| Formula | Space group | Method | Remark | Result |
|---|---|---|---|---|
| V2Ba3O7 | I4/mmm | r2SCAN+U | - | max. atomic moment 0.76 Bohr magnetons; magnetization 0.00 T; energy by which FM order is favored over the best competing order -51 meV per magnetic atom |
| Co3MgO6 | C2/m | r2SCAN meta-GGA | the magnetic order is undecided | max. atomic moment 0.25 Bohr magnetons; magnetization 0.00 T; magnitude of the spin polarization at the Fermi level 0.00 %; energy by which FM order is favored over the best competing order -2 meV per magnetic atom |
| Co3Pa | Pm-3m | OFR2 | - | max. atomic moment 0.66 Bohr magnetons; magnetization 0.31 T; magnitude of the spin polarization at the Fermi level 68 %; energy by which FM order is favored over the best competing order 34 meV per magnetic atom |
| Cu5O10As2 | P-1 | r2SCAN+U | - | max. atomic moment 0.72 Bohr magnetons; magnetization 0.00 T; energy by which FM order is favored over the best competing order -19 meV per magnetic atom |